Calculated properties

RS-DDH gives Sr2GeO4 [I4/mmm] (-1% biaxial strain in the (001) plane) a calculated Eg (direct) of 5.966 eV.
PBEsol predicts that V2Al [#63] (under 6 GPa) has a min. optical phonon freq. at Γ (imag. as negative) of 165.7 cm-1.
r2SCAN gives ordered Mg0.6Cd0.4 [#12] a volume per atom of 22 Å³/atom.
HSE06 predicts that ZnGaAsS [#160] (biaxially strained by +2.25% in the (0001) plane, cell otherwise fixed) has a calculated energy band gap of 1.8 eV.